Computed values

When a regular Si-Si bond with added NH near the interface of SiO2 on Si(001) (0.2 Å into the amorphous SiO2 from interface 2) is calculated with HISS (remark: one site in one model; a lower structure may be missing; not checked against measurements), the dissociation energy into the defect plus a free NH radical (positive if bound), charge 0 conserved is 4.53 eV, the ΔEb (positive if bound) relative to a free NH radical for EF = E_VBM(Si) is 4.53 eV, the binding energy (positive if bound) relative to a free NH radical, Fermi level at mid-gap of Si is 4.53 eV and the energy to remove the bound NH as a free radical, with EF at the CBM of Si is 4.53 eV.